Calculated properties

tetragonal LiBi (P4/mmm, #123), at 4 GPa; DFT (r2SCAN) (remark: doubtful); wavenumber of the lowest-lying optical phonon at the Brillouin zone centre (negative if imaginary) 204.0 cm^-1
RuPt2Ni (P4/mmm), -3.6% uniaxial strain along [110]; PET-OMAD-S (machine-learned potential); wavenumber of the lowest-lying optical phonon at the Brillouin zone centre (negative if imaginary) 102.9 cm^-1
cubic Ta2MoLi (Fm-3m, #225); DFT-PBE; wavenumber of the lowest-lying optical phonon at the Brillouin zone centre (negative if imaginary) 101.4 cm^-1
Nb4VN5 (I4/m); SevenNet-l3i5 (machine-learned potential); wavenumber of the lowest-lying optical phonon at the Brillouin zone centre (negative if imaginary) -68.04 cm^-1
rhombohedral Rb4CdAsP (R3m, #160); DFT (r2SCAN); wavenumber of the lowest-lying optical phonon at the Brillouin zone centre (negative if imaginary) 34.00 cm^-1
SnO2 (I41/amd), on the lattice of TiO2; DFT-PBE; wavenumber of the lowest-lying optical phonon at the Brillouin zone centre (negative if imaginary) 94.84 cm^-1
orthorhombic GePbCSn (Pmm2, #25); PET-MAD-S 1.6 (machine-learned potential) (remark: doubtful: it relaxed to a cell whose proportions differ from the given one's by over 8%); wavenumber of the lowest-lying optical phonon at the Brillouin zone centre (negative if imaginary) 59.21 cm^-1
Mg2ZrO4 (Fd-3m); WC; wavenumber of the lowest-lying optical phonon at the Brillouin zone centre (negative if imaginary) 154.3 cm^-1